Calculated properties

According to HSE06, Mn2InPaO6 (R3) has a calculated smallest valence-to-conduction band separation at the same k-point of 3.87 eV and a calculated band gap in the presence of spin-orbit coupling of 3.62 eV.

At the HSE06 level, FeClF (P42/mmc) shows a calculated smallest valence-to-conduction band separation at the same k-point of 4.39 eV.

At the HSE06 level, Pb2GdAl3O8 (Pn-3m) shows a calculated smallest valence-to-conduction band separation at the same k-point of 4.37 eV and a calculated band gap in the presence of spin-orbit coupling of 3.55 eV.

According to r2SCAN+rVV10, RbYMgTe3 (Cmcm) has a calculated smallest valence-to-conduction band separation at the same k-point of 2.10 eV and a calculated band gap in the presence of spin-orbit coupling of 1.77 eV.